Simulation summary

Formula; Case; Method; Remark; Result
surface-bound SiBr3N(CH3)2 on silicon-terminated C54-TiSi2(111); -; RPBE//rev-vdW-DF2; the same calculation in rev-vdW-DF2 missed its lab check; "binding energy to the surface (negative if bound) 0.36 eV; formation energy, gas references CH4, NH3, SiH4, HBr and H2 0.29 eV"
CH3Br adsorbed on Si-terminated NbSi2(10-12); -; optB88-vdW//rev-vdW-DF2; the same calculation in rev-vdW-DF2 missed its lab check; "binding energy to the surface (negative if bound) -0.53 eV; formation energy (gas-phase references: CH4, HBr, H2) 0.20 eV"
CoCp(CO)2 adsorbed on bare monoclinic HfO2(-111); associative (non-dissociative) adsorption at 0.76 nm⁻²; HSE06-D3//r2SCAN+rVV10; not checked against measurements; ΔE_ads (negative means binding) -1.57 eV
BMe3 adsorbed on Si(100)-(2×1), with one H on each dimer atom; associative (non-dissociative) adsorption at 0.85 nm⁻²; HSE06-D3//r2SCAN+rVV10; not checked against measurements; ΔE_ads (negative means binding) -0.36 eV